PBEsol with the coupling to phonons, with spin-orbit coupling run on D022 TaPt3 (I4/mmm, #139) finished: linear specific heat coefficient including spin-orbit effects = 4.45 mJ/(mol K²)
PBEsol with the coupling to phonons, with spin-orbit coupling run on TiTa3 (R3m) finished: linear specific heat coefficient including spin-orbit effects = 25.21 mJ/(mol K²)
PBEsol with the coupling to phonons, with spin-orbit coupling run on ThTl3 (Pm-3m) finished: linear specific heat coefficient including spin-orbit effects = 11.48 mJ/(mol K²)